1. CoSi2 (Fm-3m), free-standing 3.07 nm thick (111) film, 30 atomic layers, both faces Si-terminated and cut 0.77 Å above the next Co layer, 300 K, current along [10-1]: PBEsol on rescaled r²SCAN geometries (remark: not checked against measurements) ballistic conductance per width 29.9 G₀/nm, ballistic conductance per cross-sectional area 0.756 ×10¹⁵ S/m², ratio to the bulk's ballistic conductance per area 0.941, ratio to the bulk's conductivity (at the same constant relaxation time) 0.765
2. ruthenium (P6₃/mmc), freestanding 0.7-nm-thick (10-10)-oriented thin film, 6 atomic layers, both faces Ru-terminated and cut 0.78 Å above the next layer, 300 K, current along [0001]: PBEsol on rescaled r²SCAN geometries (remark: not checked against measurements; functionals differ widely on its moments) ballistic conductance per width (Fermi level shifted by -0.2 eV) 11.9 G₀/nm, ballistic conductance per width (Fermi level shifted by -0.1 eV) 11.8 G₀/nm, ballistic conductance per width (Fermi level shifted by +0.1 eV) 10.7 G₀/nm, ballistic conductance per width (Fermi level shifted by +0.2 eV) 9.77 G₀/nm
3. copper dialuminide (I4/mcm), freestanding 0.57-nm-thick (110)-oriented thin film, 5 atomic layers, both faces Al-terminated and cut 1.35 Å above the next Al layer, with 4.9 H atoms/nm² adsorbed in an ordered layer on the top face, 300 K, current along [001]: RPBE on rescaled r²SCAN geometries (remark: not checked against measurements) ballistic conductance per width (Fermi level shifted by -0.2 eV) 3.26 G₀/nm, ballistic conductance per width (Fermi level shifted by -0.1 eV) 4.40 G₀/nm, ballistic conductance per width (Fermi level shifted by +0.1 eV) 5.05 G₀/nm, ballistic conductance per width (Fermi level shifted by +0.2 eV) 4.28 G₀/nm
4. ruthenium aluminide (Pm-3m), freestanding 0.63-nm-thick (110)-oriented thin film, 3 atomic layers, with 7.9 F atoms/nm² adsorbed in an ordered layer on the top face, 300 K, current along [001]: PBEsol on rescaled r²SCAN geometries (remark: not checked against measurements) ballistic conductance per width 8.02 G₀/nm, ballistic conductance per cross-sectional area 0.984 ×10¹⁵ S/m², ratio to the bulk's ballistic conductance per area 0.769, ratio to the bulk's conductivity (at the same constant relaxation time) 0.553, ratio to the clean film's ballistic conductance (along the same crystal direction) 0.908
5. copper (Fm-3m), freestanding 1.45-nm-thick (111)-oriented thin film, 7 atomic layers, 300 K, current along [10-1]: PBEsol on rescaled r²SCAN geometries (remark: not checked against measurements) ballistic conductance per width 22.8 G₀/nm, ballistic conductance per cross-sectional area 1.23 ×10¹⁵ S/m², ratio to the bulk's ballistic conductance per area 1.04, ratio to the bulk's conductivity (at the same constant relaxation time) 0.967
6. IrAl (Pm-3m), freestanding 0.42-nm-thick (110)-oriented thin film, 2 atomic layers, 300 K, current along [1-10]: PBEsol on rescaled r²SCAN geometries (remark: not checked against measurements) ballistic conductance per width (Fermi level shifted by -0.2 eV) 7.15 G₀/nm, ballistic conductance per width (Fermi level shifted by -0.1 eV) 7.74 G₀/nm, ballistic conductance per width (Fermi level shifted by +0.1 eV) 7.47 G₀/nm, ballistic conductance per width (Fermi level shifted by +0.2 eV) 7.01 G₀/nm
7. molybdenum (Im-3m), freestanding 0.45-nm-thick (110)-oriented thin film, 2 atomic layers, 300 K, current along [001]: DFT-r2SCAN (remark: not checked against measurements) ballistic conductance per width 10.9 G₀/nm, ballistic conductance per cross-sectional area 1.89 ×10¹⁵ S/m², ratio to the bulk's ballistic conductance per area 1.53, ratio to the bulk's conductivity (at the same constant relaxation time) 1.23
8. molybdenum disilicide (I4/mmm), freestanding 2.96-nm-thick (101)-oriented thin film, 30 atomic layers, both faces Si-terminated and cut 0.99 Å above the next Mo layer, 300 K, current along [010]: PBEsol + non-self-consistent spin-orbit coupling on rescaled r²SCAN geometries (remark: not checked against measurements) ballistic conductance per width 10.2 G₀/nm, ballistic conductance per cross-sectional area 0.266 ×10¹⁵ S/m², ratio to the bulk's ballistic conductance per area 2.28, ratio to the bulk's conductivity (at the same constant relaxation time) 1.58
9. silver (Fm-3m), freestanding 3.08-nm-thick (111)-oriented thin film, 13 atomic layers, 300 K, current along [1-21]: RPBE on rescaled r²SCAN geometries (remark: not checked against measurements) ballistic conductance per width 32.9 G₀/nm, ballistic conductance per cross-sectional area 0.806 ×10¹⁵ S/m², ratio to the bulk's ballistic conductance per area 0.972, ratio to the bulk's conductivity (at the same constant relaxation time) 0.954
10. niobium arsenide (I4₁md), freestanding 0.45-nm-thick (112)-oriented thin film, 4 atomic layers, unlike faces with the top one Nb-terminated, 300 K, current along [11-1]: PBEsol on rescaled r²SCAN geometries (remark: not checked against measurements) ballistic conductance per width (Fermi level shifted by -0.2 eV) 3.13 G₀/nm, ballistic conductance per width (Fermi level shifted by -0.1 eV) 1.54 G₀/nm, ballistic conductance per width (Fermi level shifted by +0.1 eV) 1.05 G₀/nm, ballistic conductance per width (Fermi level shifted by +0.2 eV) 2.09 G₀/nm
11. dimolybdenum nitride (I4₁/amd), freestanding 0.79-nm-thick (001)-oriented thin film, 12 atomic layers, 300 K, current along the less conductive in-plane <100> axis: RPBE on rescaled r²SCAN geometries (remark: not checked against measurements) ballistic conductance per width 4.02 G₀/nm, ballistic conductance per cross-sectional area 0.390 ×10¹⁵ S/m², ratio to the bulk's ballistic conductance per area 0.422, ratio to the bulk's conductivity (at the same constant relaxation time) 0.303
12. NiAl (Pm-3m), free-standing 0.61 nm thick (110) film, 3 atomic layers, with 8.6 N atoms/nm² adsorbed in an ordered layer on the top face, 300 K, current along [1-10]: PBEsol on rescaled r²SCAN geometries (remark: not checked against measurements) ballistic conductance per width (Fermi level shifted by -0.2 eV) 3.17 G₀/nm, ballistic conductance per width (Fermi level shifted by -0.1 eV) 3.26 G₀/nm, ballistic conductance per width (Fermi level shifted by +0.1 eV) 3.43 G₀/nm, ballistic conductance per width (Fermi level shifted by +0.2 eV) 2.55 G₀/nm